Computed values

compound	symmetry	case	functional	remark	surface formation energy [J/m2]
(1 0 0)-oriented UPd2Ge2 surface	I4/mmm	8.2 Å thin film	DFT-LDA	not the ground state; doubtful: it includes the strain energy of another functional's geometry	1.79
(1 0 0)-oriented Pt2Cu5Ge surface	Pbam	13.1 Å thin film	HSEsol	doubtful: it includes the strain energy of another functional's geometry	1.79
(0 1 0)-oriented La4Br5Cl surface	C2/m	6.0 Å thin film	WC	doubtful: it includes the strain energy of another functional's geometry	0.53
(11-20)-oriented Au3Cu surface	R-3m	5.7 Å thin film	EAM (force field)	-	1.22
(0 1 0)-oriented RhPtGe2 surface	Pmn21	5.5 Å thin film	r2SCAN meta-GGA	-	1.91
(1 1 0)-oriented NiAu2Zn surface	P4mm	8.1 Å thin film	r2SCAN meta-GGA	-	1.24
(1 1 0)-oriented Rh2ZnB surface	Cmcm	8.4 Å thin film	HISS	doubtful: it includes the strain energy of another functional's geometry	2.11
(1 1 0)-oriented NbW2Mo surface	Fm-3m	6.7 Å thin film	HSE06 hybrid DFT	doubtful: it includes the strain energy of another functional's geometry	3.50